DFT results

Task: estimate the Boltzmann equation in r2SCAN result for SnGaAgSiP₄ in Pc, #7.
Answer: relative coherence contribution to the lattice thermal conductivity at 300 K (BTE, r2SCAN) 1.04 %, ratio of largest to smallest principal lattice thermal conductivity at 300 K from the phonon Boltzmann equation at the r²SCAN level 1.34, r2SCAN BTE phonon thermal conductivity κ_ph in the direction of poorest heat conduction at 300 K 10.19 W/m·K, r2SCAN BTE mode-averaged phonon linewidth normalized by frequency at 300 K 0.88 %, average lattice thermal conductivity at 300 K from the Boltzmann transport equation with r2SCAN 11.90 W/m·K and r²SCAN κ_l,avg at T = 300 K and grain size d = 50 nm 2.2 W/m·K

Q: What does Boltzmann equation in r2SCAN+rVV10 give for InSiSe₃ in P3̄1m, #162?
A: The relative coherence contribution to the lattice thermal conductivity at 300 K (BTE, r2SCAN) is 3.58 %, the κ_lat anisotropy (most conductive over least conductive direction) at T = 300 K in r2SCAN with a dispersion correction is 2.8, the r2SCAN BTE phonon thermal conductivity κ_ph in the direction of poorest heat conduction at 300 K is 1.54 W/m·K, the mean fractional phonon linewidth ⟨Γ/ω⟩ at T = 300 K from vdW-corrected r²SCAN is 1.8 % and the average lattice thermal conductivity at 300 K from the Boltzmann transport equation with r2SCAN is 3.35 W/m·K.

Q: What does Boltzmann equation in r2SCAN+rVV10 give for AuBa₂P in Cmcm, #63?
A: The relative coherence contribution to the lattice thermal conductivity at 300 K (BTE, r2SCAN) is 4.86 % and the r2SCAN BTE mode-averaged phonon linewidth normalized by frequency at 300 K is 2.47 %.

Task: estimate the Boltzmann equation in r2SCAN+rVV10 result for CsKSb in Pnma.
Answer: relative coherence contribution to the lattice thermal conductivity at 300 K (BTE, r2SCAN) 25.93 %, ratio of largest to smallest principal lattice thermal conductivity at 300 K from the phonon Boltzmann equation at the r²SCAN level 1.24, r2SCAN BTE phonon thermal conductivity κ_ph in the direction of poorest heat conduction at 300 K 0.38 W/m·K, r2SCAN BTE mode-averaged phonon linewidth normalized by frequency at 300 K 4.62 % and direction-averaged lattice thermal conductivity κ_L at 300 K from dispersion-corrected r2SCAN 0.43 W/m·K

Q: What does Boltzmann equation in r2SCAN give for Cs4ZnSnBi2Te2 in C2/m?
A: The relative coherence contribution to the lattice thermal conductivity at 300 K (BTE, r2SCAN) is 20.21 %, the ratio of largest to smallest principal lattice thermal conductivity at 300 K from the phonon Boltzmann equation at the r²SCAN level is 2.97, the r2SCAN BTE phonon thermal conductivity κ_ph in the direction of poorest heat conduction at 300 K is 0.22 W/m·K, the r2SCAN BTE mode-averaged phonon linewidth normalized by frequency at 300 K is 4.45 % and the Tr(κ_L)/3 (r2SCAN, T = 300 K) is 0.38 W/m·K.

Task: estimate the Boltzmann equation in r2SCAN result for DyKF₄ in P4/mmm, #123.
Answer: relative coherence contribution to the lattice thermal conductivity at 300 K (BTE, r2SCAN) 5.00 %, ratio of largest to smallest principal lattice thermal conductivity at 300 K from the phonon Boltzmann equation at the r²SCAN level 2.22, r2SCAN BTE phonon thermal conductivity κ_ph in the direction of poorest heat conduction at 300 K 2.92 W/m·K, mean phonon Γ/ω (r2SCAN, 300 K) 3.8 % and Tr(κ_L)/3 (r2SCAN, T = 300 K) 5.3 W/m·K

Q: What does Boltzmann equation in r2SCAN give for PtZn₂O₄ in P2/c, #13?
A: The relative coherence contribution to the lattice thermal conductivity at 300 K (BTE, r2SCAN) is 2.28 %, the ratio of largest to smallest principal lattice thermal conductivity at 300 K from the phonon Boltzmann equation at the r²SCAN level is 1.54, the r2SCAN BTE phonon thermal conductivity κ_ph in the direction of poorest heat conduction at 300 K is 13.70 W/m·K, the r2SCAN BTE mode-averaged phonon linewidth normalized by frequency at 300 K is 1.44 % and the Tr(κ_L)/3 (r2SCAN, T = 300 K) is 17.1 W/m·K.

Task: estimate the Boltzmann equation in r2SCAN result for Sn₂CaBaTe₂O₁₂ in P312, #149.
Answer: relative coherence contribution to the lattice thermal conductivity at 300 K (BTE, r2SCAN) 7.01 %, lattice thermal conductivity anisotropy κ_max/κ_min at 300 K (r2SCAN) 3.1, lowest directional κ_L at 300 K (r2SCAN) 2.13 W/m·K, mean phonon Γ/ω (r2SCAN, 300 K) 1.0 % and average lattice thermal conductivity at 300 K from the Boltzmann transport equation with r2SCAN 5.17 W/m·K

Q: What does Boltzmann equation in r2SCAN give for AlGa₃O₆ in R3̄, #148?
A: The relative coherence contribution to the lattice thermal conductivity at 300 K (BTE, r2SCAN) is 6.00 %, the ratio of largest to smallest principal lattice thermal conductivity at 300 K from the phonon Boltzmann equation at the r²SCAN level is 1.28, the r2SCAN BTE phonon thermal conductivity κ_ph in the direction of poorest heat conduction at 300 K is 11.47 W/m·K, the r2SCAN BTE mode-averaged phonon linewidth normalized by frequency at 300 K is 1.60 % and the Tr(κ_L)/3 (r2SCAN, T = 300 K) is 12.5 W/m·K.

Q: What does Boltzmann equation in r2SCAN give for scheelite-type YAsO₄ in I4₁/a, #88?
A: The relative coherence contribution to the lattice thermal conductivity at 300 K (BTE, r2SCAN) is 2.59 %, the ratio of largest to smallest principal lattice thermal conductivity at 300 K from the phonon Boltzmann equation at the r²SCAN level is 1.47, the r2SCAN BTE phonon thermal conductivity κ_ph in the direction of poorest heat conduction at 300 K is 8.86 W/m·K, the r2SCAN BTE mode-averaged phonon linewidth normalized by frequency at 300 K is 1.06 % and the average lattice thermal conductivity at 300 K from the Boltzmann transport equation with r2SCAN is 11.65 W/m·K.

Q: What does Boltzmann equation in r2SCAN+rVV10 give for TeSe₂ in C2, #5?
A: The relative coherence contribution to the lattice thermal conductivity at 300 K (BTE, r2SCAN) is 1.89 %, the ratio of largest to smallest principal lattice thermal conductivity at 300 K from the phonon Boltzmann equation at the r²SCAN level is 3.31, the r2SCAN BTE phonon thermal conductivity κ_ph in the direction of poorest heat conduction at 300 K is 1.11 W/m·K, the r2SCAN BTE mode-averaged phonon linewidth normalized by frequency at 300 K is 2.09 % and the average lattice thermal conductivity at 300 K from the Boltzmann transport equation with r2SCAN is 2.11 W/m·K.

Task: estimate the Boltzmann equation in r2SCAN result for Ruddlesden-Popper Ba2ZrO4 in I4/mmm.
Answer: relative coherence contribution to the lattice thermal conductivity at 300 K (BTE, r2SCAN) 8.31 %, ratio of largest to smallest principal lattice thermal conductivity at 300 K from the phonon Boltzmann equation at the r²SCAN level 1.34, lowest directional κ_L at 300 K (r2SCAN) 2.90 W/m·K, r2SCAN BTE mode-averaged phonon linewidth normalized by frequency at 300 K 4.47 % and average lattice thermal conductivity at 300 K from the Boltzmann transport equation with r2SCAN 3.61 W/m·K

Task: estimate the Boltzmann equation in r2SCAN result for Gd2Si2O7 in P21/c.
Answer: relative coherence contribution to the lattice thermal conductivity at 300 K (BTE, r2SCAN) 14.78 % and r2SCAN BTE mode-averaged phonon linewidth normalized by frequency at 300 K 1.84 %

Task: estimate the Boltzmann equation in r2SCAN+rVV10 result for CdMgTeSe in R3m, #160.
Answer: relative coherence contribution to the lattice thermal conductivity at 300 K (BTE, r2SCAN) 0.84 %, ratio of largest to smallest principal lattice thermal conductivity at 300 K from the phonon Boltzmann equation at the r²SCAN level 1.25, r2SCAN BTE phonon thermal conductivity κ_ph in the direction of poorest heat conduction at 300 K 5.61 W/m·K, mean fractional phonon linewidth ⟨Γ/ω⟩ at T = 300 K from vdW-corrected r²SCAN 1.5 % and average lattice thermal conductivity at 300 K from the Boltzmann transport equation with r2SCAN 6.55 W/m·K

Task: estimate the Boltzmann equation in r2SCAN result for rock-salt MgSe in Fm-3m.
Answer: relative coherence contribution to the lattice thermal conductivity at 300 K (BTE, r2SCAN) 1.02 %, ratio of largest to smallest principal lattice thermal conductivity at 300 K from the phonon Boltzmann equation at the r²SCAN level 1.00, r2SCAN BTE phonon thermal conductivity κ_ph in the direction of poorest heat conduction at 300 K 10.68 W/m·K, r2SCAN BTE mode-averaged phonon linewidth normalized by frequency at 300 K 3.22 % and Tr(κ_L)/3 (r2SCAN, T = 300 K) 10.68 W/m·K

Q: What does Boltzmann equation in r2SCAN give for Mo₄Y₂O₁₅ in P2₁/c, #14?
A: The relative coherence contribution to the lattice thermal conductivity at 300 K (BTE, r2SCAN) is 43.27 %, the ratio of largest to smallest principal lattice thermal conductivity at 300 K from the phonon Boltzmann equation at the r²SCAN level is 1.47, the r2SCAN BTE phonon thermal conductivity κ_ph in the direction of poorest heat conduction at 300 K is 0.91 W/m·K, the r2SCAN BTE mode-averaged phonon linewidth normalized by frequency at 300 K is 5.12 % and the average lattice thermal conductivity at 300 K from the Boltzmann transport equation with r2SCAN is 1.13 W/m·K.